Calculated properties

At the N12 level, ordered Sn0.125Ge0.75Si0.125 in P3m1 (at a pressure of 0.5 GPa) shows a lowest optical phonon at the zone centre (negative if imaginary) of 43.63 cm⁻¹.
According to SCAN+rVV10, CdZn3Se2Te2 in R3m has a volume of 26.5 Å³/atom.
At the r2SCAN level, Ga3N2As in P63mc shows a lattice constant a of 3.431 Å, a lattice constant c of 17.30 Å, a density of 5.878 g/cm³ and a mean distance to the nearest neighbour of 2.029 Å.
At the PBEsol level, PtPd in P-6m2 shows a resistivity at 300 K of 17.4 μΩ cm.
At the r2SCAN level, VZr2B4 in Immm (ε_biax = -1.2% in the (001) plane) shows a density of states within about 0.2 eV of the Fermi level of 0.395 states/eV per atom, an energy relative to the unstrained cell of 3.732 meV/atom and a mean in-plane stress, positive in tension of -4.662 GPa.
At the r2SCAN level, AlZn2PdGd in Imm2 shows a density of states within about 0.2 eV of the Fermi level of 0.522 states/eV per atom, a spin polarisation near the Fermi level of 0.62 %, a shear modulus (Hill average) of 25.73 GPa, a Young's modulus (Hill average) of 70.70 GPa, a largest spin moment on one atom of 7.146 μB and a Poisson's ratio (Hill average) of 0.374.
At the WC level, Ni2ZrZn in P4/mmm shows a density of states within about 0.2 eV of the Fermi level of 0.751 states/eV per atom and a mean Fermi velocity of 3.387 10⁵ m/s.
According to PBEsol, Pb2ZnBeSb3P in P1 has a density of states within about 0.2 eV of the Fermi level of 0.152 states/eV per atom.
According to PBEsol, Zn2Au4HfMg in P4/mmm has a density of states within about 0.2 eV of the Fermi level of 0.371 states/eV per atom, a shear modulus (Hill average) of 26.60 GPa, a Young's modulus (Hill average) of 74.63 GPa, an elastic constant C11 of 176.6 GPa, an elastic constant C12 of 86.77 GPa and an elastic constant C13 of 120.8 GPa.
According to AM05, Ga2MgSiAs4 in I-42m has a formation energy of -0.29 eV/atom.
According to HSE06, Sc2HgIn in Fm-3m (remark: without LO-TO splitting) has a highest zone-center phonon of 190 cm-1.
According to LAK, Li2MgCdAs2 in P-4m2 has a volume of 20.8 Å³/atom.
At the PBEsol level, Na2GeBr4 in Cmmm (remark: doubtful) shows a hole mass (harmonic mean over directions) of 1.892 m_e.
According to PET-OMat-S (machine-learned potential), ordered Sn0.25Ge0.125Si0.625 in P3m1 has a volume of 24.4 Å³/atom.
According to PET-OMat-S (machine-learned potential), CdRh3Ca2 in R-3m (in the unit cell of Ca2Rh3Zn) has a lowest optical phonon at the zone centre (negative if imaginary) of 71.55 cm⁻¹.
According to TPSSh, V2CaO6 in C2/m has a calculated smallest direct gap of 3.919 eV.
According to r2SCAN, Sc2RuAl in Fm-3m (on the lattice of Sc2RuCo) has a resistivity at 300 K of 16.9 μΩ cm.
At the LDA level, Ti2W2Co2CuPt in Fmmm shows a formation energy of -0.18 eV/atom.
According to optB88-vdW, AlIn4AgSe8 in P-42m (remark: doubtful: the gap is so narrow that the bands may be inverted) has an electron effective mass of 0.10 m_e.
According to r2SCAN, GaSr3PO3 in P63/mmc has a lowest optical phonon at the zone centre (negative if imaginary) of -158.5 cm⁻¹.
According to HSE06, SnGeSi4 in P3m1 (at 8 GPa) has a calculated band gap of 0.46 eV.
According to LDA, MoZrSe4 in P-6m2 has a lowest optical phonon at the zone centre (negative if imaginary) of 19.95 cm⁻¹.
At the RS-DDH level, NbLaCa2O6 in R3 (at a pressure of 16 GPa) shows a calculated smallest direct gap of 6.139 eV.
According to r2SCAN, Ag2InAu2Sb in P-4m2 has a resistivity times mean free path, ρλ (along c) of 19.32 10⁻¹⁶ Ω m².
At the HSE06 level, Mn3Cd3Se4Te2 in P3m1 (in the unit cell of Mg3Mn3Se4Te2) shows a largest spin moment on one atom of 4.569 μB.
At the r2SCAN level, Zr2ScMg in P4mm shows a formation energy of -0.01 eV/atom.
According to PBEsol, Ag2ScSr in P4/mmm has a bulk modulus of 53 GPa.
According to OFR2, PdLaGe2Si in I4mm (ε_biax = -2% in the (100) plane) (remark: doubtful) has an energy relative to the unstrained cell of 7.559 meV/atom.
According to HSE06+BSE, LaTeO3F in P-1 (remark: doubtful) has a binding energy of the lowest direct exciton of 1.255 eV, an energy of the lowest bright exciton of 3.866 eV and a refractive index at 589 nm with excitons of 1.912.
According to HISS, ZnPt2Sc in I4/mmm has an elastic Debye temperature of 324.7 K.
At the PBEsol+DMFT level, CuPdRb2F6 in Fm-3m shows a calculated band gap of 3.99 eV.
According to rVV10, fluorite-type Ga2Pt (+2% strain applied along the [001] axis) has a density of states within about 0.2 eV of the Fermi level of 0.466 states/eV per atom, a mean Fermi velocity of 8.687 10⁵ m/s, an energy relative to the unstrained cell of 0.555 meV/atom and a uniaxial stress, positive in tension of 0.504 GPa.